Simulation summary

| compound | system | method | remark | result |
|---|---|---|---|---|
| reaction Sn(OH)3-OSn(OH)3 + HO2⁻ (aq, Sn-O cleavage, anion O-O bond kept, SnO2 cluster model) | 3 further explicit waters, etchant at 1 mol/L, a path on which the metal first binds the new group | ωB97M-V/C-PCM//B3LYP-D4 | this method missed its lab check; includes the metal's uptake of water; the metal may hold too few waters; forms with a further bridge, which can be much lower, were left out | free energy of the pre-reaction complex with respect to the isolated reactants at 25 °C -127.1 kJ/mol; G(TS1) − G(separated reactants) for Sn–O formation at 25 °C -123.7 kJ/mol; free-energy difference at 25 °C (first intermediate, with the bond intact and a non-water entering group attached to the metal, minus separated reactants) -143.0 kJ/mol; TS2 free energy vs. free reactants (2 H transfers, 25 °C) -110.6 kJ/mol; ΔG(separated reactants → Int2) at 25 °C, with the bond still intact and a new ligand other than water on the metal -144.9 kJ/mol; free energy at 25 °C of the third activated complex (cleavage of the Sn-O bond) with the separated reactants taken as zero -103.1 kJ/mol |
| aqueous cleavage of the Sb-O bond of Sb(OH)2-OSb(OH)2 (a cluster model of the native oxide of a III-V compound of Sb) by HF2⁻ | 3 further explicit waters, etchant at 1 mol/L, associative path | ωB97M-V/C-PCM//B3LYP-D4 | this method missed its lab check | free energy of the pre-reaction complex with respect to the isolated reactants at 25 °C 13.7 kJ/mol; Gibbs free energy of the first transition state (Sb-F bond formation and H transfer) relative to the separated reactants at 25 °C 29.4 kJ/mol; Gibbs free energy of the first intermediate (adduct) relative to the separated reactants at 25 °C 23.5 kJ/mol; TS2 free energy vs. free reactants (2 H transfers, 25 °C) 22.6 kJ/mol; G(INT2, adduct) − G(separated reactants) at 25 °C 9.5 kJ/mol; G_rel of the product complex (25 °C, reference: infinitely separated reactants) -17.4 kJ/mol |
| In–Sb oxidation by H2O2(aq) in InSb modeled as the InCl2(H2O)-SbH2 cluster | 3 further explicit waters, etchant at 1 mol/L, multistep oxidation | LC-ωPBE-D3(BJ)/SMD//B3LYP-D4 | this method missed its lab check; includes the metal's uptake of water; the metal may hold too few waters | free energy of the pre-reaction complex with respect to the isolated reactants at 25 °C 11.8 kJ/mol; Gibbs energy of the first transition state relative to the separated reactants (Sb-O forms, O-O breaks and 3 H transfers, 25 °C) 137.4 kJ/mol; Gibbs energy of the first intermediate relative to the separated reactants (with the bond whole and no new group other than water on the metal after the oxidant has split, 25 °C) -228.2 kJ/mol; TS2 free energy vs. free reactants (2 H transfers, 25 °C) -228.7 kJ/mol; Gibbs energy of the second intermediate relative to the separated reactants (with the bond whole and no new group other than water on the metal after the oxidant has split, 25 °C) -260.9 kJ/mol; G_rel of the product complex (25 °C, reference: infinitely separated reactants) -291.1 kJ/mol |
| Si-N bond breaking by aqueous N(CH3)4⁺/OH⁻ etchant in the Si nitride model cluster Si(NH2)2F-NHSiH3 | 3 further explicit waters, etchant at 1 mol/L, its parts already together, associative path | ωB97M-V/SMD//B3LYP-D4 | this method missed its lab check | free energy of the pre-reaction complex with respect to the isolated reactants at 25 °C 23.8 kJ/mol; Gibbs free energy of the first transition state (Si-O bond formation and H transfer) relative to the separated reactants at 25 °C 42.1 kJ/mol; Gibbs free energy of the first intermediate (adduct) relative to the separated reactants at 25 °C -10.6 kJ/mol; ΔG‡(TS2, H transfer) measured from the separated reactants at 25 °C 29.7 kJ/mol; G(INT2, adduct) − G(separated reactants) at 25 °C 26.8 kJ/mol; G_rel of the product complex (25 °C, reference: infinitely separated reactants) -32.9 kJ/mol |
| aqueous oxidation of the Si-H bond of Si(NH2)3-H (a cluster model of hydrogen-rich nitride or polysilazane) by peracetic acid | 3 further explicit waters, etchant at 1 mol/L, multistep oxidation | ωB97M-V/C-PCM//B3LYP-D4 | this method missed its lab check | free energy of the pre-reaction complex with respect to the isolated reactants at 25 °C 25.9 kJ/mol; G(adduct intermediate) − G(separated reactants) at 25 °C -6.5 kJ/mol; G(TS2) − G(separated reactants) at 25 °C (TS2: H–O formation, Si–H and O–O cleavage) 49.9 kJ/mol; G_rel of the product complex (25 °C, reference: infinitely separated reactants) -503.7 kJ/mol |
| Si–N bond cleavage by aqueous H2PO4⁻ in the silicon nitride cluster model Si(OH)3-NH2 | 3 further explicit waters, etchant at 1 mol/L, associative path | PBE0-D3(BJ)/SMD//B3LYP-D4 | this method missed its lab check | free energy of the pre-reaction complex with respect to the isolated reactants at 25 °C -1.2 kJ/mol; G(TS1) − G(separated reactants) for Si–O formation at 25 °C 18.2 kJ/mol; G(adduct intermediate) − G(separated reactants) at 25 °C -36.2 kJ/mol; Gibbs energy of the Si–N cleavage transition state (TS2) at 25 °C measured from the reactants at infinite separation -7.4 kJ/mol; G_rel of the product complex (25 °C, reference: infinitely separated reactants) -59.5 kJ/mol |
| the aqueous cleavage of the B-O bond of B(OH)2-OSi(OH)3 (a cluster model of borosilicate glass) by HF with acetic acid | 3 further explicit waters, etchant at 1 mol/L, its parts already together, associative path | ωB97M-V/C-PCM//B3LYP-D4 | this method missed its lab check | free energy of the pre-reaction complex with respect to the isolated reactants at 25 °C 19.4 kJ/mol; G(TS1) − G(separated reactants) for B–F formation at 25 °C 45.4 kJ/mol; Gibbs free energy of the first intermediate (adduct) relative to the separated reactants at 25 °C 28.9 kJ/mol; G(INT2, adduct) − G(separated reactants) at 25 °C 14.3 kJ/mol; Gibbs free energy change at 25 °C from the separated reactants to the third transition state (2 H transfers) 30.1 kJ/mol; relative Gibbs energy of intermediate 3 (adduct, 25 °C, separated reactants = 0) 28.2 kJ/mol |
| Si–Si bond breaking by HF attack on Si(OH)3-SiH3 in water (cluster model for Si) | 6 further explicit waters, etchant at 1 mol/L, associative path | ωB97M-V/SMD//B3LYP-D4 | this method missed its lab check | free energy of the pre-reaction complex with respect to the isolated reactants at 25 °C 16.9 kJ/mol; G(TS1) − G(separated reactants) for Si–F formation at 25 °C 54.3 kJ/mol; G(adduct intermediate) − G(separated reactants) at 25 °C 46.3 kJ/mol; G_rel(TS2) for Si-Si scission and H transfer (T = 25 °C, isolated reactants = 0) 71.1 kJ/mol; G_rel of the product complex (25 °C, reference: infinitely separated reactants) -118.4 kJ/mol |
| aqueous-phase Ge–H bond breaking induced by HF2⁻ in the GeH2(SiH3)–H cluster representing SiGe | 3 further explicit waters, etchant at 1 mol/L, direct path with no adduct | LC-ωPBE-D3(BJ)/SMD//B3LYP-D4 | this method missed its lab check | free energy of the pre-reaction complex with respect to the isolated reactants at 25 °C 28.7 kJ/mol; free energy barrier measured from the isolated reactants at 25 °C for forming Ge–F and breaking Ge–H with H transfer 136.1 kJ/mol; G_rel of the product complex (25 °C, reference: infinitely separated reactants) 27.3 kJ/mol |
| aqueous cleavage of the Si-N bond of Si(OH)3-NHSiH3 (a cluster model of silicon nitride) by HO2⁻ (keeping its O-O bond) | 3 further explicit waters, etchant at 1 mol/L, associative path | ωB97M-V/C-PCM//B3LYP-D4 | this method missed its lab check | free energy of the pre-reaction complex with respect to the isolated reactants at 25 °C -17.6 kJ/mol; G(TS1) − G(separated reactants) for Si–O formation at 25 °C 26.4 kJ/mol; Gibbs free energy of the first intermediate (adduct) relative to the separated reactants at 25 °C -0.3 kJ/mol; ΔG‡(TS2, H transfer) measured from the separated reactants at 25 °C 37.8 kJ/mol; G(INT2, adduct) − G(separated reactants) at 25 °C 20.2 kJ/mol; free energy of the H-transfer transition state TS3 relative to the isolated reactants at 25 °C 25.1 kJ/mol |
| aqueous cleavage of the Si-Si bond of SiF-Si at a corner of a ten-atom cage cut from silicon and capped with H, as on a (111) face (a cluster model of silicon) by HF | 3 further explicit waters, etchant at 1 mol/L, associative path | LC-ωPBE-D3(BJ)/SMD//B3LYP-D4 | this method missed its lab check | free energy of the pre-reaction complex with respect to the isolated reactants at 25 °C 27.3 kJ/mol; ΔG‡(TS1) relative to separated reactants (Si–F formation + 2 H transfers, 25 °C) 61.0 kJ/mol; Gibbs free energy of the first intermediate (adduct) relative to the separated reactants at 25 °C 57.5 kJ/mol; relative Gibbs energy ΔG of INT2 (bond cleaved, incoming group bound to the central atom, 25 °C, separated reactants as zero) 110.7 kJ/mol; free energy of the H-transfer transition state TS3 relative to the isolated reactants at 25 °C 124.0 kJ/mol; G_rel of the product complex (25 °C, reference: infinitely separated reactants) -32.4 kJ/mol |
| Ge–Te oxidation by Br2(aq) in GeTe modeled as the GeH2(OH)-TeGeH3 cluster | 3 further explicit waters, etchant at 1 mol/L, multistep oxidation | ωB97M-V/SMD//B3LYP-D4 | this method missed its lab check | free energy of the pre-reaction complex with respect to the isolated reactants at 25 °C 42.5 kJ/mol; ΔG(INT) vs. separated reactants (bond intact, 25 °C) -55.2 kJ/mol; G_rel of the product complex (25 °C, reference: infinitely separated reactants) -137.5 kJ/mol |